| Compound | Space group | Functional | Theoretical band gap E_g [eV] |
|---|---|---|---|
| InSiS3 | P1, #1 | HSE06 | 3.5 |